Computed values

crystal & case & functional & remark & activation barrier from the separately adsorbed reactants [eV] \\
\hline
Al(CH$_{3}$)$_{3}$* + MoOF$_{4}$* → Al(CH$_{3}$)$_{3}$F* + MoOF$_{3}$* on Mo(110) & - & r²SCAN+rVV10//rev-vdW-DF2 & the same calculation in rev-vdW-DF2 missed its lab check; the barrier may be too low, as DFT didn't follow the whole path & 0.36 \\
the reaction TiCl4* + AlCl3* → AlCl4* + TiCl3* on Al-terminated γ-TiAl(110) & - & r²SCAN+rVV10//rev-vdW-DF2 & the same calculation in rev-vdW-DF2 missed its lab check; close to its periodic image, so may depend on the cell's size; the slab's lower magnetic state isn't used & 1.00 \\
CCHCH(O)CHCHC + O → CCHCHC(O)CHC + OH reaction with all species adsorbed on Ru(10$\bar{1}$5) & - & RPBE//rev-vdW-DF2 & a much lower path may exist & 2.07 \\
the reaction CH2NC* + O* → CHNC* + OH* on Ni(111) & - & rev-vdW-DF2 & this method missed its lab check & 1.49 \\
Rh(CH$_{2}$CHCH$_{2}$)(CO)$_{2}$ + H → Rh(CO)$_{2}$ + CH$_{3}$CHCH$_{2}$ reaction with all species adsorbed on Rh(111) & - & RPBE//rev-vdW-DF2 & DFT didn't follow the whole path & 1.52 \\
reaction Ir(cod)(Cp)* + H* → Ir(cod)* + CpH* on Ir(211) & cod: 1,5-cyclooctadiene & RPBE//rev-vdW-DF2 & the path may rise further; only an estimate, as no saddle converged & 0.18 \\
reaction MoI* + H* → Mo* + HI* on Mo/N-terminated β-Mo2N(001) & - & optB88-vdW//rev-vdW-DF2 & the same calculation in rev-vdW-DF2 missed its lab check; only an estimate, as no saddle converged & 2.27 \\
reaction SiH$_{4}$* + Br* → SiH$_{3}$* + HBr* on Si-terminated Mo$_{3}$Si(110) & - & rev-vdW-DF2 & this method missed its lab check & 1.42 \\